DFT results

Within r2SCAN, Mo5AlSi9H (space group C2) (no spin) is found to have a density of 6.14 g/cc, a crystal binding energy relative to isolated atoms of 5.13 eV per atom and a density of states at the Fermi level of 0.067 per eV per atom.
OsLuB4 (space group #65) was studied in r2SCAN, where its magnetization M equals 0.00 μB per atom.
Within r2SCAN, Ga-doped (10^20.11 cm⁻³) GeSi with x_Si = 10% and a growth temperature of 600 °C (remark: an upper limit) is found to have a log10 of the compensating charge concentration in cm⁻³ of 12.
Within r2SCAN, Ru2CoDyB2 (space group #65) (remark: 4f moments left out; the magnetic order is undecided) is found to have a maximum local moment m_max of 1.15 μB, a saturation magnetic polarisation J_s of 0.16 T, an abs(P(E_F)) of 6 % and an E(lowest non-FM order) − E(FM) of 12 meV per magnetic atom.